Calculated properties

Formula  Space group  Case  Functional  Remark  Formation enthalpy [eV]
Sc₃C₂  P3̄m1  neutral vacancy on the carbon sublattice, 35-atom host supercell, C-rich regime  r2SCAN  -  0.93
Mg₅MnPt₆  Immm  neutral vacancy on the platinum sublattice (next to 7 Mg, 1 Mn and 4 Pt), 24-atom simulation cell, with respect to the elemental phases  MACE-MPA-0 (machine-learned potential)  -  1.83
In3Ga4Sb7  P1  neutral Ga vacancy (site 1 of 4), 28-atom cell, from the pure elements  r2SCAN  -  2.38
HfSn₃S₄Se₄  P3m1  neutral vacancy on the tin sublattice (site 2 of 3), 36-atom simulation cell, with respect to the elemental phases  rev-vdW-DF2  -  2.62
alpha-KLuW₂O₈  -  neutral vacancy on the oxygen sublattice (site 3 of 4), 48-atom simulation cell, with respect to the elemental phases  WC  doubtful: it includes the strain energy of another functional's geometry  5.32
Ba2Se3  Cmc21  neutral Se vacancy (site 3 of 3), 30-atom cell, Se-rich  PET-OMAD-S (machine-learned potential)  -  0.36
HgZn₂S₃  Pmm2  neutral vacancy on the sulfur sublattice (site 3 of 4), 48-atom simulation cell, with respect to the elemental phases  WC  -  2.37
HgMoO₄  C2/c  neutral vacancy on the mercury sublattice, 24-atom simulation cell, with respect to the elemental phases  PBEsol  -  3.63
LaRhPdSbAs  P4/nmm  neutral Rh vacancy, 30-atom cell, from the pure elements  r2SCAN  -  1.48
NaAcTe2  R-3m  neutral Na vacancy, 28-atom cell, from the pure elements  MACE-MPA-0 (machine-learned potential)  -  1.89
InGa3AsSb3  Pmm2  neutral Ga vacancy (site 2 of 3), 32-atom cell, from the pure elements  r2SCAN  -  2.32
Mg₃In₂SnO₈  Cm  neutral vacancy on the oxygen sublattice (site 5 of 8), 28-atom simulation cell, with respect to the elemental phases  MACE-MPA-0 (machine-learned potential)  -  4.40
ordered Sc₀.₄Ga₀.₂Al₀.₄N  R3̄m  neutral vacancy on the scandium sublattice, 40-atom simulation cell, with respect to the elemental phases  PBEsol  -  8.71
CuZrBr6  C2  neutral H interstitial, 32-atom cell, from the pure elements  rVV10  -  -0.10
Hf₂TaSe₃Te₃  P3m1  neutral native tellurium interstitial, 36-atom simulation cell, with respect to the elemental phases  TM  doubtful: it includes the strain energy of another functional's geometry  1.31
SrCd₂Ge₂  I4/mmm  neutral cadmium-on-germanium antisite defect, 25-atom simulation cell, with respect to the elemental phases  HSE06  doubtful: it includes the strain energy of another functional's geometry  -0.19
LaGe2NbO8  I-4  neutral Nb vacancy, 60-atom cell, from the pure elements  PET-OMat-S (machine-learned potential)  -  12.32
Zr₂PbO₂  I4/mmm  neutral vacancy on the lead sublattice, 25-atom simulation cell, with respect to the elemental phases  PBEsol  -  1.73
LaSe₂  C2/m  neutral copper at an interstitial site, 24-atom host supercell, Se-rich regime  PBEsol  -  1.74
La₂Cu₃Al  P6₃/mmc  neutral lanthanum-on-aluminum antisite defect, 36-atom simulation cell, with respect to the elemental phases  PBEsol  -  2.48
ZnInF5  C2/c  neutral In vacancy, 28-atom cell, from the pure elements  PBEsol  doubtful: the cell isn't fully relaxed  11.70
CaMg₂Pd₉  P4/mmm  neutral vacancy on the palladium sublattice (site 1 of 4), 24-atom simulation cell, with respect to the elemental phases  OFR2  doubtful: it includes the strain energy of another functional's geometry  1.01
In3Al3N2As4  P3m1  neutral In vacancy (next to 4 As), 36-atom cell, from the pure elements  PET-OMAD-S (machine-learned potential)  -  1.29
TaWMo₄Al₂  R3̄m  neutral vacancy on the aluminum sublattice, 32-atom simulation cell, with respect to the elemental phases  OFR2  doubtful: it includes the strain energy of another functional's geometry  2.36